DFT (r2SCAN) run on La6N3S4Br (Pnma) finished: DOS effective mass md* of the conduction band = 1.9 m0, effective DOS Nc (T = 300 K) = 6.4e+19 per cm³, energy of the next conduction band above the lowest one = 0.00 eV, mh* = 2.5 m0, hole density-of-states effective mass = 4.5 m0, Nv at 300 K = 2.4e+20 per cm³
DFT (r2SCAN) run on Ag5F2 (C2/m) finished: partial DOS of Ag 4d states at EF per eV and Ag atom = 0.043, partial DOS of F 2p states at EF per eV and F atom = 0.056
DFT (r2SCAN) run on ScCaSe2 (P4/nmm) finished: bulk modulus B = 66 GPa
DFT (r2SCAN) run on RhTaB (Cmcm) finished: DOS at the Fermi level = 0.62 per eV per atom